DFT results

| Compound | Symmetry | Case | Functional | Remark | Enthalpy difference with respect to the P6222 structure [meV/atom] |
|---|---|---|---|---|---|
| CO$_2$ | P4$_2$/mnm, tetragonal | at 9 GPa | PET-OMAD-S+D3(BJ) (machine-learned potential) | - | 717.3 |
| O$_2$Sn | P4$_1$2$_1$2, tetragonal | at 6 GPa | PBE | - | -734.7 |
| Mg$_2$Ni | I4/mcm, tetragonal | at 20 GPa | LAK | doubtful: it includes the strain energy of another functional's geometry | 5.36 |
| GeO2 | Fm-3m | at 6 GPa | WC | doubtful: it includes the strain energy of another functional's geometry | 249.2 |